DFT results

We ran DFT-r2SCAN on Fe3CrNb2 (No. 166) and found that its bulk modulus K is 167 GPa.
We ran r²SCAN+rVV10 shifted to the HSE06 gap on PuPm3Cs3S8 (No. 166) and found that its refractive index at 589 nm (E ⊥ c) is 2.35 and its refractive index nc at 589 nm is 2.11.
When InRhCoNb (No. 216) is calculated with r²SCAN with spin–orbit coupling, the Co orbital moment for magnetization along the a axis is 0.053 μB and the Rh orbital moment for magnetization along the a axis is 0.007 μB.
We ran DFT-r2SCAN on InPF6 (No. 166) and found that its DOS effective mass md* of the conduction band is 0.91 m_0, its conduction band effective density of states Nc at 300 K is 2.2e+19 cm^-3, its energy difference between the first and second conduction bands is 1.74 eV, its valence-band hole effective mass is 2.4 m_0, its hole density-of-states effective mass is 6.3 m_0 and its Nv at 300 K is 4e+20 cm^-3.
We ran r²SCAN+rVV10 on AuTeBr8 (No. 2) and found that its C45 is 1.5 GPa, its C46 is -0.1 GPa and its C56 is 1.1 GPa.
We ran r²SCAN+rVV10 on C5H10ClNO (No. 19) and found that its average Bader volume of C is 8.2 Å3, its average Bader volume of H is 6.0 Å3, its average Bader volume of O is 16.4 Å3, its average Bader volume of N is 10.9 Å3 and its average Bader volume of Cl is 34.5 Å3.
We ran r²SCAN with spin–orbit coupling on CsBiF6 (R-3) and found that its electronic band gap at the r2SCAN+SOC level is 4.01 eV.
When MoK2OCl5 (No. 62) is calculated with r²SCAN+U+rVV10, the conduction-band effective mass is 13.00 m_0.